{"formula": "amorphous Be0.6Hf0.4O1.4 on 4H-SiC", "xc": "r2SCAN meta-GGA", "remark": "a learned potential made the glass", "gate insulator density ρ_ins [g/cm3]": 6.359, "insulator's high-frequency relative permittivity ε_∞": 3.496}
{"formula": "film of crystalline MoTaN2 on ZrO2, with 2 interfacial O atoms per nm²", "xc": "r2SCAN meta-GGA", "remark": "a learned potential made the glass; this method failed its lab check", "effective workfunction Φ_eff [eV]": 4.012}